Calculated properties

crystal & space group & system & theory & remark & ideal shear strength (first maximum of the true stress) [GPa] \\
\hline
carborundum & F-43m & pure shear stress on the (111) plane in the [-1-12] direction & RPBE & the same calculation in r2SCAN missed its lab check & 47.1 \\
cobalt disilicide & Fm-3m & cubic fluorite, shear plane (001), shear direction [100], all other σij = 0 & RPBE & the same calculation in r2SCAN missed its lab check; in r2SCAN an instability sets in before the peak & 10.8 \\